First-principles data

Crystal & Space group & Theory & Remark & Heat of formation [eV per atom] \\
\hline
Pd$_4$Al$_3$ & #71 & r2SCAN+SOC & - & -0.7 \\
FrYS$_2$ & #194 & r2SCAN & - & -2.1 \\
AlNi2Cu3 & P6/mmm & HSE06 & - & 0.0 \\
HfSnSe$_3$Te & #156 & r2SCAN & doubtful: it includes the strain energy of another functional's geometry & -0.8 \\